Simulation summary

crystal	symmetry	method	result
(0001)-oriented C2S2TlZr3 surface	R-3m, rhombohedral	DFT (r2SCAN)	work function 3.0 eV
ZnInO(PO4)	Pnnm	hybrid DFT (HSE06)	computed smallest direct band-gap energy Eg,dir 4.23 eV